Calculated properties

According to r2SCAN, Na3SbSe3 (P2_13) has an electronic permittivity by r2SCAN of 5.58.
At the r2SCAN level, SrAs2O4 (C2/m) shows an electronic permittivity by r2SCAN of 3.53.
According to r2SCAN, MoTeSe (Pnma) has an electronic permittivity by r2SCAN of 14.10.
According to r2SCAN, SrYCuS3 (Pnma) has an electronic permittivity by r2SCAN of 5.95.
In experiments on CuGaTe2 (I-42d), the electronic permittivity is 8 (chalcopyrite, from refractive index squared). According to r2SCAN, chalcopyrite CuGaTe2 has an electronic permittivity by r2SCAN of 11.52.
At the r2SCAN level, LiAgTiF6 (P-31c) shows an electronic permittivity by r2SCAN of 2.68.
At the r2SCAN level, CuPt-ordered Ga0.5Al0.5As shows an electronic permittivity by r2SCAN of 9.72.
According to r2SCAN, Mg2HgZnTe4 (I-42m) has an electronic permittivity by r2SCAN of 7.08.